Computed values

Task: estimate the HSE06 on r2SCAN geometries result for an O atom (bonded to 1 In, 1 Ga and 1 Zn; to 1 In, 1 Ga and 2 Zn without the defect; 2.70 Å from the defect) at an O vacancy (charge 0; the missing O was bonded to 1 In, 1 Ga and 1 Zn; nearest metals Ga at 1.7 Å, Zn at 1.8 Å, Zn at 2.6 Å, In at 2.9 Å and Ga at 3.7 Å) in amorphous oxide with a metal composition of In:Ga:Zn = 2:1:2 (remark: such values missed their lab check; a learned potential made the glass; the sign means little, as η is near 1).
Answer: quadrupole coupling C_Q of ¹⁷O 4.91 MHz

Q: What does DD-PBE0 on HSE06 geometries give for a Li_{Zr} center in baddeleyite (ZrO₂) (charge -2, spin 1/2, about C1 symmetry, nucleus: O with 2 Zr at 1.96 to 1.99 Å and 1 Li at 2.15 Å, 2.82 Å from the atom with the most spin) (remark: this charge is never the stable one)?
A: The isotropic ¹⁷O hyperfine coupling a is -3.09 MHz, the axial ¹⁷O hyperfine coupling b (A∥ = a + 2b) is -3.59 MHz, the quadrupole coupling eQVzz/h of ¹⁷O is 1.22 MHz and the net spin on the atom (in its Voronoi cell) is 0.019 electrons.